DFT results

the reaction Al(CH3)3F* → Al(CH3)3* + F* on Al-terminated RuAl(100) precovered with 16.7 F per nm² (in-plane cell area 1.07 nm²) was studied in optB88-vdW//rev-vdW-DF2 (remark: the same calculation in rev-vdW-DF2 missed its lab check on clean surfaces' barriers; the barrier may be far too high, as the path may not begin at the reactant's lowest pose; the saddle has no imaginary mode on a rigid slab; the surface itself rearranges; the layer rearranges into a higher form than its reference, and a lower one may exist; the search may have missed a lower arrangement of the layer; it binds differently on the clean surface), where its ΔΔE_TS (covered − clean, each vs. gas phase) equals 2.57 eV.
Within rev-vdW-DF2, a 3-layer stack of MoSi2N4 in AbBcBbA BcCaCcB CaAbAaC stacking (stacking sequence read from the bottom up, capital letters denote anions) (remark: not checked against measurements) is found to have a valence-band maximum (VBM) vs. vacuum above the slab of -5.295 eV and a conduction band edge with respect to the vacuum level above the slab of -3.831 eV.